Calculated properties

Formula, System, Method, Remark, Result
amorphous InGaZnO4 of low density (5.24 g/cm³), "Ga atom (bonded to 4 O at 1.77 to 1.94 Å), defect-free, quenched sample 7", DFT-r2SCAN, such values missed their lab check; a learned potential made the glass, nuclear quadrupole coupling constant C_Q of ⁷¹Ga -27.7 MHz; ηQ 0.77
Ga₂O₃ (amorphous), "Ga atom (neighbours O at 1.85, 1.92, 1.96, 2.04, 2.09 and 2.10 Å; nearest metal Ga at 2.82 Å; 3.77 Å from the defect) at an O vacancy (charge +2; the missing O was bonded to 3 Ga; nearest metals Ga at 1.9 Å, Ga at 2.1 Å, Ga at 2.3 Å, Ga at 3.0 Å and Ga at 3.1 Å)", DFT-r2SCAN, such values missed their lab check; a learned potential made the glass; includes a lasting rearrangement of the glass, nuclear quadrupole coupling constant C_Q of ⁷¹Ga -25.5 MHz; ηQ 0.67
amorphous In-Ga-Zn-O (In:Ga:Zn = 3:2:1), "Ga atom (bonded to 4 O; 3.80 Å from the defect) at an O vacancy holding one H (charge +1; as H on metal; the missing O was bonded to 2 In, 1 Ga and 1 Zn; nearest metals Ga at 1.9 Å, Zn at 2.5 Å, In at 2.7 Å, In at 3.1 Å and In at 3.6 Å)", DFT-r2SCAN, such values missed their lab check; a learned potential made the glass, nuclear quadrupole coupling constant C_Q of ⁷¹Ga -14.5 MHz; ηQ 0.47
amorphous In-Ga-Zn-O (In:Ga:Zn = 1:3:2), "Ga atom (bonded to 5 O; 3.93 Å from the defect) at an O vacancy holding two H (charge 0; as two H on metals; the missing O was bonded to 2 In, 1 Ga and 1 Zn; nearest metals In at 1.6 Å, Ga at 1.8 Å, Zn at 2.7 Å, In at 3.3 Å and Ga at 3.8 Å)", LAK on r2SCAN geometries, "such values missed their lab check; a learned potential made the glass; the structure isn't a minimum in HSE06; includes a lasting rearrangement of the glass; the sign means little, as η is near 1", nuclear quadrupole coupling constant C_Q of ⁷¹Ga 20.5 MHz
amorphous In-Ga-Zn-O (In:Ga:Zn = 1:2:1), "Ga atom (bonded to 5 O; 3.27 Å from the defect) at an O vacancy (charge +2; the missing O was bonded to 2 Ga and 1 Zn; nearest metals Zn at 2.1 Å, Ga at 2.7 Å, Ga at 2.9 Å, Ga at 3.3 Å and Ga at 3.3 Å)", HSE06 on r2SCAN geometries, such values missed their lab check; a learned potential made the glass; includes a lasting rearrangement of the glass, nuclear quadrupole coupling constant C_Q of ⁷¹Ga 11.2 MHz
amorphous In-Ga-Zn-O (In:Ga:Zn = 2:2:1), "Ga atom (bonded to 4 O at 1.80 to 1.93 Å), defect-free, melt-quenched sample 4", LAK on r2SCAN geometries, such values missed their lab check; a learned potential made the glass, nuclear quadrupole coupling constant C_Q of ⁷¹Ga 24.3 MHz
amorphous indium-gallium oxide (1:1 In:Ga), "Ga atom (neighbours O at 1.85, 1.90, 1.95 and 2.02 Å; H at 1.68 Å; nearest metal In at 3.11 Å; 1.68 Å from the defect) at an O vacancy holding one H (charge +1; as H on metal; the missing O was bonded to 1 In and 3 Ga; nearest metals Ga at 1.8 Å, In at 2.0 Å, Ga at 2.5 Å, Ga at 2.7 Å and Ga at 3.0 Å)", DFT-r2SCAN, such values missed their lab check; a learned potential made the glass, nuclear quadrupole coupling constant C_Q of ⁷¹Ga -20.3 MHz; ηQ 0.82
amorphous In-Ga oxide (In:Ga = 1:5), "Ga atom (bonded to 5 O at 1.87 to 1.97 Å), defect-free, quenched sample 1", r2SCAN with semicore states, such values missed their lab check; a learned potential made the glass, nuclear quadrupole coupling constant C_Q of ⁷¹Ga 11.6 MHz
amorphous In-Ga-Zn-O (In:Ga:Zn = 2:1:3), "Ga atom (bonded to 4 O at 1.84 to 1.89 Å) (the higher in coupling of 2 such), defect-free, melt-quenched sample 2", LAK on r2SCAN geometries, such values missed their lab check; a learned potential made the glass, nuclear quadrupole coupling constant C_Q of ⁷¹Ga 15.7 MHz
amorphous In-Ga-Zn oxide (In:Ga:Zn = 3:1:1), "Ga atom (bonded to 4 O; 3.08 Å from the defect) at an O vacancy (charge +2; the missing O was bonded to 2 In and 1 Zn; nearest metals In at 2.6 Å, In at 2.6 Å, Zn at 2.9 Å, Ga at 3.1 Å and In at 3.5 Å)", DFT-r2SCAN, such values missed their lab check; a learned potential made the glass; includes a lasting rearrangement of the glass, nuclear quadrupole coupling constant C_Q of ⁷¹Ga -15.7 MHz; ηQ 0.10
amorphous In-Ga oxide (In:Ga = 2:1), "Ga atom (bonded to 6 O at 1.94 to 2.11 Å), defect-free, quenched sample 2", DFT-r2SCAN, such values missed their lab check; a learned potential made the glass, nuclear quadrupole coupling constant C_Q of ⁷¹Ga 17.4 MHz; ηQ 0.64
amorphous In-Ga-Zn-O (In:Ga:Zn = 2:1:1), "Ga atom (bonded to 4 O at 1.82 to 1.87 Å), defect-free, melt-quenched sample 5", LAK on r2SCAN geometries, such values missed their lab check; a learned potential made the glass, nuclear quadrupole coupling constant C_Q of ⁷¹Ga -6.3 MHz